First-principles data

[DFT (PBEsol)] Ir2RhSe8 [P-1, #2]: atomic volume = 19.2 Å^3/atom
[MACE-MPA-0 (machine-learned potential)] Fe5Ir [Cmmm, #65], at 7.5 GPa: atomic volume = 12.1 Å^3/atom
[EAM (force field)] Ti5Mo4Al [P4/mmm]: atomic volume = 16.7 Å^3/atom
[EAM (force field)] Fe5Co2Pt [R3m], +3% biaxial strain in the (0001) plane: atomic volume = 12.0 Å^3/atom
[DFT (r2SCAN)] NaSc2BiO6 [R3, #146]: atomic volume = 12.7 Å^3/atom
[MACE-MPA-0 (machine-learned potential)] L12 Pd3Au: atomic volume = 16.1 Å^3/atom
[DFT (LDA)] Ti4TaC5 [I4/m, #87]: atomic volume = 9.9 Å^3/atom
[DFT (PBEsol)] Sc4AgNi2Li [R-3m, #166]: atomic volume = 17.0 Å^3/atom
[DFT (r2SCAN)] SnSi4O9 [C2, #5], at 1.5 GPa: atomic volume = 11.0 Å^3/atom
[r2SCAN+D3(BJ)] F [I-43m, #217]: atomic volume = 19.9 Å^3/atom
[DFT (PBEsol)] Pd5Ag2Te [I4mm], -1.2% uniaxial strain along [001]: atomic volume = 16.0 Å^3/atom
[PET-OMAD-S (machine-learned potential)] Cu2GeS3 [Imm2, #44], biaxially strained by +1.5% in the (100) plane: atomic volume = 18.2 Å^3/atom
[MS1] Zr2PdSi2 [Immm, #71], +3% strain applied along the [010] axis: atomic volume = 17.1 Å^3/atom
[DFT (r2SCAN)] BaZrSe3 [I4/mcm, #140]: atomic volume = 28.5 Å^3/atom
[DFT (PBEsol)] Ti5Co2 [C2/c], at 5 GPa: atomic volume = 14.2 Å^3/atom
[DFT (PBEsol)] Hf2ZrGeS8 [Cmmm, #65]: atomic volume = 21.6 Å^3/atom